First-principles data

W2SeTe3, Mo at the W position (Mo_W) (next to 2 Se and 4 Te) in a sheet, 1/12 substitution
functional: HSEsol
remark: doubtful
electron affinity (EA): 3.8 eV

Y2HfO5 (Cmcm), (001) face, slab thickness = 16.1 Å
functional: vdW-DF-C09
electron affinity (EA): 0.9 eV